According to HSE06@PBE, CsTlF₃ (Fm3̄m) (+2% biaxial strain in the (001) plane, other dimensions held) has a computed minimum direct band gap of 3.543 eV.